| Crystal | Case | Method | Remark | Result |
|---|---|---|---|---|
| Ruddlesden-Popper Sr2TiO4 with 1 Pb for Sr in 4 formula units | stress-free, space group Cm | DD-PBE0 on r2SCAN+rVV10 geometries | not checked against measurements | theoretical band gap 2.53 eV |
| Pca2₁ Hf0.5Zr0.5O2 with 12.5% Bi on cation sites, compensated by vacancies on 3.12% of O sites | zero stress, one Hf14Zr14Bi4O62 SQS supercell, coherent switching path through the t-phase | r2SCAN+rVV10 | - | mean anion travel with respect to the cation sublattice 0.474 Å; effective anion charge averaged over the switching path -1.90 e |
| hydrogenated amorphous silicon carbide (SiC:H) with 42% H (modelled as Si40C44H60) | reaction Si-CH3 + H2O → Si-OH + CH4 of one molecule with one Si-CH3 bond, at one 1.88 Å bond picked for a low transition state, with the attacked Si bonded to 2 C and 2 Si, and the leaving C to 3 H and 1 Si at angles of 108°, 109° and 114° to the bond, at the transition state | r2SCAN+rVV10 | the glass is a bond-switching model | Bader atomic charge Q of the attacked silicon centre 1.56 e; atoms-in-molecules (AIM) net charge of the leaving carbon -0.56 e; q_Bader(O of the molecule) -1.36 e; Bader charge on the transferred H atom 0.50 e |
| [PdCl(H2O)3]+ (solvent: water) | square planar, S = 0 | B3LYP-D4/C-PCM with no outer waters | - | r(O–H) for the most positive H 0.976 Å; vibrational ZPE 203.9 kJ/mol; coordination number of Pd 4 |